Formula & Symmetry & Functional & Softest optical mode frequency at q = 0 (negative if unstable) [1/cm] \\
\hline
trigonal La2AgIn3 & No. 156 & HSE06 hybrid DFT & 73.89 \\